Computed values

Y4Ag2InGa (R-3m), (11-20) surface, 12.8 Å film / hybrid DFT (HSE06) / density of states within about 0.2 eV of the Fermi energy 0.500 states/eV per atom
zircon (ZrSiO₄), vanadium-for-Si substitution, 1 in 8 / hybrid DFT (HSE06) (remark: doubtful) / calculated largest energy gap near the Fermi level 2.697 eV; vs lab value: undoped ZrSiO4 (body-centred tetragonal, I41/amd): band gap 6.5 eV (approximate experimental value)
BaSrZn₂ (#160), neutral Zn vacancy defect (VZn) (site 1 of 2), 28-atom cell / r2SCAN+SOC / density of states within about 0.4 eV of the Fermi energy 0.950 states/eV per atom
NbRhCo₄ (#216) / hybrid DFT (HSE06) / density of states within about 0.4 eV of the Fermi energy 0.573 states/eV per atom / spin polarization ratio near the Fermi energy -64.06 % / maximum local spin moment 2.153 Bohr magnetons
In₂Ga₅P₂As₅ (#1), Cd-for-In substitution (CdIn) (next to 4 As), 1 in 4 / hybrid DFT (HSE06) (remark: doubtful: it includes the strain energy of another functional's geometry) / ΔE_sub 1.05 eV
Ta₂MoWIr₆Co₆ (#44) / HSE12 / calculated electronic band gap 0.00 eV
(101) Mg₂TaPt₃ surface (#123), 11.1 Å film / DFT (LDA) / calculated electronic band gap 0.00 eV
strontium polonide (SrPo) (#225), (001)-oriented surface, 10.1 Å film / hybrid DFT (HSE06) / average nearest-neighbor distance 3.373 angstrom / slab thickness between the outermost nuclei 6.975 angstrom / min. internuclear distance 3.321 angstrom
Pb2CdSnTe4 (P4/mmm) / rMS-RPBEl (remark: doubtful) / density of states within about 0.4 eV of the Fermi energy 0.168 states/eV per atom
AgNiPtO₄ (#74), neutral O vacancy defect (VO) (next to 1 Ag, 1 Ni and 2 Pt), 28-atom cell, from the pure elements / BEEF-vdW (remark: doubtful: it includes the strain energy of another functional's geometry) / formation energy E_f 1.29 eV
SrCuNiF6 (C2) / hybrid DFT (HSE06) / maximum local spin moment 1.794 Bohr magnetons
KNa₂YBrCl₅ (#1) / DFT (r2SCAN) / mixing enthalpy with respect to R3 KNa₂YCl₆ and R3 KNa₂YBr₆ -1.252 meV per atom